Computed values

In at the P site near the interface of pseudomorphic In0.5Ga0.5As on an InP(001) substrate, in InP, 5.2 Å from interface 1, bonded to 4 In atoms by DFT-HSE06 (remark: one site in one model; this method missed its lab check) → Fermi-contact term A_iso for In-115, atom of highest spin density, q = 0 -138.3 MHz